According to GGA-PBEsol, Sn3Si [P-4m2] (uniaxially strained by -0.8% along [110]) has a strain energy of 0.291 meV atom⁻¹ and a stress along the uniaxial loading direction (positive for tension) of -0.396 GPa.
According to r2SCAN+rVV10, Sc2Ge2Se2S3 [P3m1] (biaxial ε_∥ = -0.5%, (0001) plane) has a strain energy of 0.454 meV atom⁻¹ and an avg. in-plane stress (+ = tension) of -0.672 GPa.
According to PET-MAD-S 1.6 (machine-learned potential), Sr2HfRuO6 [P4/mbm] (+2% biaxial strain in the (001) plane) has a strain energy of 10.39 meV atom⁻¹ and an avg. in-plane stress (+ = tension) of 6.289 GPa.
According to CHGNet 0.3.0+D3(BJ) (machine-learned potential), a 2D sheet of Mo2WS6 (in-plane ε_xx = ε_yy = +1.6%) has a strain energy of 7.050 meV atom⁻¹ and a mean normal membrane stress (tension positive) of 2.246 N/m.